At the r2SCAN level, PtRhSrGe$_2$ (P4/nmm) shows a G of 48.2 GPa, a Young's modulus (Y) of 127 GPa, a Poisson's ratio ν of 0.31, a density ρ of 9.20 g/cc, a bulk modulus of 114 GPa and a universal elastic anisotropy (A$_U$) of 0.17.
According to r2SCAN+rVV10, C14H10Br2CuN4 (P21/c) has a G of 8.1 GPa, a Young's modulus (Y) of 21.2 GPa, a Poisson's ratio ν of 0.30, a density ρ of 2.26 g/cc, a bulk modulus of 14.1 GPa and a universal elastic anisotropy (A$_U$) of 3.2.
At the r2SCAN level, InAg$_3$Sr$_2$ (Cm) shows a G of 13.6 GPa, a Young's modulus (Y) of 37.0 GPa, a Poisson's ratio ν of 0.36, a density ρ of 6.39 g/cc, a bulk modulus of 42.7 GPa and a universal elastic anisotropy (A$_U$) of 0.98.
At the r2SCAN level, Cu$_{12}$Sb$_3$AsS$_{16}$ (Amm2) shows a G of 31.1 GPa, a Young's modulus (Y) of 82.4 GPa, a Poisson's ratio ν of 0.32, a density ρ of 4.67 g/cc, a bulk modulus of 77.7 GPa and a universal elastic anisotropy (A$_U$) of 0.81.